1. Na₃MnRh₂S₆ (C2/m): r²SCAN shifted to the HSE06 gap principal index of refraction at λ = 589 nm with vibration direction 40° from c 2.19, n (E ∥ b, λ = 589 nm) 3.83, RI at 589 nm (vibration direction 22° from a) 3.84